Computed values

Crystal  Symmetry  Method  Reflectance (450 nm) [%]  Reflectance (550 nm) [%]  Reflectance (633 nm) [%]  Reflectance (650 nm) [%]
PtCaSb  Pnma  r²SCAN  39  36  35  37
BiInMg4  P4/mmm  r²SCAN  60  58  53  52
AlMg14La  P-6m2  r²SCAN  84  82  81  81
Ni2SbAs  Pbcm  r²SCAN  37  58  65  67
Ta4NbRu  Cmmm  r²SCAN  62  61  60  60
NbSnSe2  P-6m2  r²SCAN  43  39  46  48
Zn2MgBa2  C2/c  r²SCAN  49  59  67  68
Ni5Zn2Ga  I4/mmm  r²SCAN  48  59  64  65